DFT results

DFT-PBE predicts that orthorhombic BaPbTi<sub>2</sub>O<sub>6</sub> (space group Pmm2, #25) (+3% (100) biaxial strain) has an energy relative to the unstrained cell of 7.956 meV/atom and a mean in-plane stress, positive in tension of 2.834 GPa. MACE-MPA-0 (machine-learned potential) predicts that hexagonal Mn<sub>6</sub>RuPd (space group P-6m2, #187) (-0.75% (0001) biaxial strain) has an energy relative to the unstrained cell of 1.025 meV/atom and a mean in-plane stress, positive in tension of -1.776 GPa.